compound	space group	system	functional	remark	nearest-neighbour Li–O distance, charge state -1 [Å]
ZrO2	Pca21	interstitial lithium (Li_i)	r²SCAN	this charge state isn't settled	1.81